| crystal | space group | system | functional | result |
|---|---|---|---|---|
| NiMoB2 | #11 | neutral hydrogen interstitial (H_i), 32-atom cell | r²SCAN | density of electronic states g(E) within roughly 0.4 eV on either side of the Fermi level 0.266 states/eV per atom |
| PtPd9Zn2 | P4/mmm | neutral Pd vacancy (site 3 of 4), 48-atom cell | HSE06 | density of electronic states g(E) within roughly 0.4 eV on either side of the Fermi level 0.751 states/eV per atom |
| B20 nickel monosilicide | - | substitutional tin on the nickel site (SnNi), 1 in 16 | PBEsol | density of electronic states g(E) within roughly 0.4 eV on either side of the Fermi level 0.358 states/eV per atom |
| GaIn2Rh2La3 | #38 | - | WC | density of electronic states g(E) within roughly 0.4 eV on either side of the Fermi level 0.738 states/eV per atom |
| Hf3Si2 | #127 | - | AM05 | density of electronic states g(E) within roughly 0.4 eV on either side of the Fermi level 0.668 states/eV per atom |
| Al4Pt2Co | #12 | - | r²SCAN | density of electronic states g(E) within roughly 0.4 eV on either side of the Fermi level 0.203 states/eV per atom |
| Al5In3P6Sb2 | #8 | neutral antimony antisite on the indium site (SbIn) (site 3 of 3), 48-atom cell | HSE06 | density of electronic states g(E) within roughly 0.4 eV on either side of the Fermi level 0.051 states/eV per atom |
| gamma-nickel | - | magnesium on a lattice site (MgNi), 1 in 27 | HSE06 | density of electronic states g(E) within roughly 0.4 eV on either side of the Fermi level 0.248 states/eV per atom; degree of spin polarisation around EF -34.79 %; total magnetization of the cell 22.13 μ_B; maximum site-projected spin moment 0.992 μ_B |